With scalar-relativistic CCSD(T), we obtain for a two-atom system of uncharged Li and Y in free space (lowest-energy electronic solution found, vs. two non-interacting atoms) (remark: not checked against measurements) an interatomic potential at 2 Å of 0.922 eV, an interatomic potential at 2.2 Å of 0.328 eV and an interatomic potential at 2.4 Å of -0.007 eV.
Calculations on a two-atom system of uncharged Pd and W in free space (lowest-energy electronic solution found, vs. two non-interacting atoms) with scalar-relativistic r2SCAN (remark: not checked against measurements; lacks spin-orbit coupling, which matters here) yield an interatomic potential at 1.8 Å of 2.062 eV, an interatomic potential at 2 Å of -1.167 eV and an interatomic potential at 2.2 Å of -2.144 eV.
Calculations on a two-atom system of uncharged He and Sb in free space (lowest-energy electronic solution found, vs. two non-interacting atoms) with scalar-relativistic PBE0 (remark: not checked against measurements) yield an interatomic potential at 2.4 Å of 0.446 eV, an interatomic potential at 2.6 Å of 0.248 eV, an interatomic potential at 2.8 Å of 0.136 eV, an interatomic potential at 3 Å of 0.073 eV and an interatomic potential at 3.25 Å of 0.032 eV.
Calculations on a two-atom system of uncharged B and Pd in free space (lowest-energy electronic solution found, vs. two non-interacting atoms) with scalar-relativistic MP2 (remark: not checked against measurements) yield an interatomic potential at 1 Å of 27.89 eV, an interatomic potential at 1.1 Å of 14.34 eV, an interatomic potential at 1.2 Å of 6.308 eV, an interatomic potential at 1.3 Å of 1.458 eV, an interatomic potential at 1.4 Å of -1.478 eV and an interatomic potential at 1.5 Å of -3.204 eV.
Calculations on a two-atom system of uncharged Ga and Ta in free space (lowest-energy electronic solution found, vs. two non-interacting atoms) with scalar-relativistic LDA (remark: not checked against measurements; lacks spin-orbit coupling, which matters here) yield an interatomic potential at 1 Å of 164.8 eV, an interatomic potential at 1.1 Å of 103.1 eV, an interatomic potential at 1.2 Å of 65.08 eV, an interatomic potential at 1.3 Å of 41.37 eV, an interatomic potential at 1.4 Å of 26.05 eV and an interatomic potential at 1.5 Å of 16.17 eV.
Calculations on a two-atom system of uncharged Ne and Cu in free space (lowest-energy electronic solution found, vs. two non-interacting atoms) with scalar-relativistic Hartree-Fock (remark: not checked against measurements) yield an interatomic potential at 1.6 Å of 3.043 eV, an interatomic potential at 1.8 Å of 1.608 eV, an interatomic potential at 2 Å of 0.987 eV, an interatomic potential at 2.2 Å of 0.684 eV, an interatomic potential at 2.4 Å of 0.463 eV and an interatomic potential at 2.6 Å of 0.288 eV.
With scalar-relativistic Hartree-Fock, we obtain for a two-atom system of uncharged Mg and Cu in free space (lowest-energy electronic solution found, vs. two non-interacting atoms) (remark: not checked against measurements) an interatomic potential at 0.15 Å of 11621.2 eV, an interatomic potential at 0.2 Å of 6660.6 eV, an interatomic potential at 0.25 Å of 4256.6 eV, an interatomic potential at 0.3 Å of 2783.8 eV, an interatomic potential at 0.35 Å of 1875.6 eV and an interatomic potential at 0.4 Å of 1308.9 eV.
With scalar-relativistic CCSD(T), we obtain for a two-atom system of uncharged Mg and Sr in free space (lowest-energy electronic solution found, vs. two non-interacting atoms) (remark: not checked against measurements; less sure, as one determinant describes the pair poorly) an interatomic potential at 1.2 Å of 51.04 eV, an interatomic potential at 1.3 Å of 36.53 eV, an interatomic potential at 1.4 Å of 26.37 eV, an interatomic potential at 1.5 Å of 19.37 eV, an interatomic potential at 1.6 Å of 14.58 eV and an interatomic potential at 1.8 Å of 8.935 eV.
Calculations on a two-atom system of uncharged Ni and Pd in free space (lowest-energy electronic solution found, vs. two non-interacting atoms) with scalar-relativistic CCSD(T) (remark: not checked against measurements) yield an interatomic potential at 0.7 Å of 571.8 eV, an interatomic potential at 0.8 Å of 332.5 eV, an interatomic potential at 0.9 Å of 202.2 eV, an interatomic potential at 1 Å of 125.4 eV, an interatomic potential at 1.1 Å of 78.35 eV and an interatomic potential at 1.2 Å of 48.49 eV.
Calculations on a two-atom system of uncharged Cd and I in free space (lowest-energy electronic solution found, vs. two non-interacting atoms) with scalar-relativistic PBE0 (remark: not checked against measurements) yield an interatomic potential at 0.8 Å of 721.6 eV, an interatomic potential at 0.9 Å of 461.7 eV, an interatomic potential at 1 Å of 292.9 eV, an interatomic potential at 1.1 Å of 186.5 eV, an interatomic potential at 1.2 Å of 120.0 eV and an interatomic potential at 1.3 Å of 78.18 eV.
With scalar-relativistic CCSD(T), we obtain for an isolated pair of neutral Ni and Te atoms (lowest electronic state found, relative to the separate atoms) (remark: not checked against measurements; less sure, as one determinant describes the pair poorly) an interatomic potential at 1.8 Å of 0.787 eV, an interatomic potential at 2 Å of -1.844 eV and an interatomic potential at 2.2 Å of -2.691 eV.
With scalar-relativistic PBE0, we obtain for a two-atom system of uncharged Na and As in free space (lowest-energy electronic solution found, vs. two non-interacting atoms) (remark: not checked against measurements) an interatomic potential at 1.1 Å of 38.19 eV, an interatomic potential at 1.2 Å of 25.80 eV, an interatomic potential at 1.3 Å of 17.95 eV, an interatomic potential at 1.4 Å of 12.78 eV, an interatomic potential at 1.5 Å of 9.242 eV and an interatomic potential at 1.6 Å of 6.773 eV.
Calculations on a two-atom system of uncharged Ar and Sc in free space (lowest-energy electronic solution found, vs. two non-interacting atoms) with scalar-relativistic CCSD(T) (remark: not checked against measurements) yield an interatomic potential at 0.2 Å of 7389.5 eV, an interatomic potential at 0.25 Å of 4766.4 eV, an interatomic potential at 0.3 Å of 3166.0 eV, an interatomic potential at 0.35 Å of 2167.3 eV, an interatomic potential at 0.4 Å of 1541.6 eV and an interatomic potential at 0.45 Å of 1132.4 eV.
Calculations on a two-atom system of uncharged Kr and Tl in free space (lowest-energy electronic solution found, vs. two non-interacting atoms) with scalar-relativistic CCSD(T) (remark: not checked against measurements; lacks spin-orbit coupling, which matters here) yield an interatomic potential at 3 Å of 0.184 eV, an interatomic potential at 3.25 Å of 0.043 eV and an interatomic potential at 3.5 Å of -0.011 eV.
With scalar-relativistic r2SCAN, we obtain for an isolated pair of neutral Kr and W atoms (lowest electronic state found, relative to the separate atoms) (remark: not checked against measurements; lacks spin-orbit coupling, which matters here) an interatomic potential at 1.1 Å of 144.1 eV, an interatomic potential at 1.2 Å of 94.87 eV, an interatomic potential at 1.3 Å of 63.72 eV, an interatomic potential at 1.4 Å of 42.96 eV, an interatomic potential at 1.5 Å of 28.84 eV and an interatomic potential at 1.6 Å of 19.41 eV.
Calculations on an isolated pair of neutral Ni and Sn atoms (lowest electronic state found, relative to the separate atoms) with scalar-relativistic LDA (remark: not checked against measurements) yield an interatomic potential at 0.7 Å of 638.2 eV, an interatomic potential at 0.8 Å of 389.3 eV, an interatomic potential at 0.9 Å of 244.0 eV, an interatomic potential at 1 Å of 153.2 eV, an interatomic potential at 1.1 Å of 94.69 eV and an interatomic potential at 1.2 Å of 58.07 eV.
With scalar-relativistic MP2, we obtain for a two-atom system of uncharged Si and Cr in free space (lowest-energy electronic solution found, vs. two non-interacting atoms) (remark: not checked against measurements) an interatomic potential at 0.15 Å of 11459.2 eV, an interatomic potential at 0.2 Å of 6552.1 eV, an interatomic potential at 0.25 Å of 4171.4 eV, an interatomic potential at 0.3 Å of 2806.0 eV, an interatomic potential at 0.35 Å of 1899.7 eV and an interatomic potential at 0.4 Å of 1325.7 eV.
With scalar-relativistic CCSD(T), we obtain for a two-atom system of uncharged He and I in free space (lowest-energy electronic solution found, vs. two non-interacting atoms) (remark: not checked against measurements) an interatomic potential at 0.35 Å of 642.1 eV, an interatomic potential at 0.4 Å of 461.9 eV, an interatomic potential at 0.45 Å of 343.6 eV, an interatomic potential at 0.5 Å of 262.6 eV, an interatomic potential at 0.6 Å of 160.3 eV and an interatomic potential at 0.7 Å of 99.75 eV.
Calculations on a two-atom system of uncharged Fe and Sr in free space (lowest-energy electronic solution found, vs. two non-interacting atoms) with scalar-relativistic Hartree-Fock (remark: not checked against measurements) yield an interatomic potential at 0.6 Å of 912.6 eV, an interatomic potential at 0.7 Å of 536.0 eV, an interatomic potential at 0.8 Å of 309.3 eV, an interatomic potential at 0.9 Å of 182.9 eV, an interatomic potential at 1 Å of 113.4 eV and an interatomic potential at 1.1 Å of 73.52 eV.
Calculations on a two-atom system of uncharged Ca and La in free space (lowest-energy electronic solution found, vs. two non-interacting atoms) with scalar-relativistic r2SCAN (remark: not checked against measurements; r2SCAN's free La atom has a configuration that isn't the lowest in CCSD(T)) yield an interatomic potential at 2.8 Å of -0.628 eV.
With scalar-relativistic LDA, we obtain for a two-atom system of uncharged Ar and Cu in free space (lowest-energy electronic solution found, vs. two non-interacting atoms) (remark: not checked against measurements) an interatomic potential at 1.1 Å of 43.39 eV, an interatomic potential at 1.2 Å of 27.59 eV, an interatomic potential at 1.3 Å of 17.26 eV, an interatomic potential at 1.4 Å of 10.59 eV, an interatomic potential at 1.5 Å of 6.363 eV and an interatomic potential at 1.6 Å of 3.731 eV.
Calculations on a two-atom system of uncharged Y and Te in free space (lowest-energy electronic solution found, vs. two non-interacting atoms) with scalar-relativistic LDA (remark: not checked against measurements) yield an interatomic potential at 0.35 Å of 8040.1 eV, an interatomic potential at 0.4 Å of 5520.1 eV, an interatomic potential at 0.45 Å of 3932.5 eV, an interatomic potential at 0.5 Å of 2909.4 eV, an interatomic potential at 0.6 Å of 1687.6 eV and an interatomic potential at 0.7 Å of 1001.0 eV.
Calculations on an isolated pair of neutral Ga and Y atoms (lowest electronic state found, relative to the separate atoms) with scalar-relativistic MP2 (remark: not checked against measurements; less sure, as one determinant describes the pair poorly) yield an interatomic potential at 2.4 Å of -0.611 eV.
With scalar-relativistic PBE0, we obtain for a two-atom system of uncharged P and Sr in free space (lowest-energy electronic solution found, vs. two non-interacting atoms) (remark: not checked against measurements) an interatomic potential at 1.1 Å of 79.47 eV, an interatomic potential at 1.2 Å of 52.24 eV, an interatomic potential at 1.3 Å of 34.37 eV, an interatomic potential at 1.4 Å of 22.77 eV, an interatomic potential at 1.5 Å of 15.23 eV and an interatomic potential at 1.6 Å of 10.23 eV.
With scalar-relativistic CCSD(T), we obtain for a two-atom system of uncharged Ca and Y in free space (lowest-energy electronic solution found, vs. two non-interacting atoms) (remark: not checked against measurements) an interatomic potential at 0.4 Å of 2681.1 eV, an interatomic potential at 0.45 Å of 1902.6 eV, an interatomic potential at 0.5 Å of 1395.9 eV, an interatomic potential at 0.6 Å of 816.4 eV, an interatomic potential at 0.7 Å of 509.4 eV and an interatomic potential at 0.8 Å of 325.9 eV.
With scalar-relativistic Hartree-Fock, we obtain for a two-atom system of uncharged H and Ne in free space (lowest-energy electronic solution found, vs. two non-interacting atoms) (remark: not checked against measurements) an interatomic potential at 2 Å of 0.205 eV, an interatomic potential at 2.2 Å of 0.107 eV and an interatomic potential at 2.4 Å of 0.055 eV.
Calculations on a two-atom system of uncharged In and Pb in free space (lowest-energy electronic solution found, vs. two non-interacting atoms) with scalar-relativistic Hartree-Fock (remark: not checked against measurements; lacks spin-orbit coupling, which matters here) yield an interatomic potential at 2 Å of 5.667 eV, an interatomic potential at 2.2 Å of 1.912 eV, an interatomic potential at 2.4 Å of 0.085 eV and an interatomic potential at 2.6 Å of -0.762 eV.
Calculations on a two-atom system of uncharged Be and Rh in free space (lowest-energy electronic solution found, vs. two non-interacting atoms) with scalar-relativistic PBE0 (remark: not checked against measurements) yield an interatomic potential at 0.9 Å of 45.78 eV, an interatomic potential at 1 Å of 26.83 eV, an interatomic potential at 1.1 Å of 15.58 eV, an interatomic potential at 1.2 Å of 8.878 eV, an interatomic potential at 1.3 Å of 4.421 eV and an interatomic potential at 1.4 Å of 1.480 eV.
With scalar-relativistic MP2, we obtain for an isolated pair of neutral P and Se atoms (lowest electronic state found, relative to the separate atoms) (remark: not checked against measurements) an interatomic potential at 1 Å of 89.89 eV, an interatomic potential at 1.1 Å of 59.09 eV, an interatomic potential at 1.2 Å of 37.55 eV, an interatomic potential at 1.3 Å of 22.59 eV, an interatomic potential at 1.4 Å of 12.46 eV and an interatomic potential at 1.5 Å of 5.774 eV.
Calculations on a two-atom system of uncharged Br and Xe in free space (lowest-energy electronic solution found, vs. two non-interacting atoms) with scalar-relativistic ωB97M-V (remark: not checked against measurements) yield an interatomic potential at 1.3 Å of 80.05 eV, an interatomic potential at 1.4 Å of 55.87 eV, an interatomic potential at 1.5 Å of 39.12 eV, an interatomic potential at 1.6 Å of 27.59 eV, an interatomic potential at 1.8 Å of 13.95 eV and an interatomic potential at 2 Å of 6.946 eV.
With scalar-relativistic MP2, we obtain for a two-atom system of uncharged Ag and Cs in free space (lowest-energy electronic solution found, vs. two non-interacting atoms) (remark: not checked against measurements) an interatomic potential at 1.6 Å of 21.96 eV, an interatomic potential at 1.8 Å of 9.398 eV, an interatomic potential at 2 Å of 3.721 eV, an interatomic potential at 2.2 Å of 1.067 eV, an interatomic potential at 2.4 Å of -0.263 eV and an interatomic potential at 2.6 Å of -0.975 eV.
With scalar-relativistic ωB97M-V, we obtain for a two-atom system of uncharged Te and Pb in free space (lowest-energy electronic solution found, vs. two non-interacting atoms) (remark: not checked against measurements; lacks spin-orbit coupling, which matters here) an interatomic potential at 1.2 Å of 154.6 eV, an interatomic potential at 1.3 Å of 100.9 eV, an interatomic potential at 1.4 Å of 66.22 eV, an interatomic potential at 1.5 Å of 43.42 eV, an interatomic potential at 1.6 Å of 28.09 eV and an interatomic potential at 1.8 Å of 10.43 eV.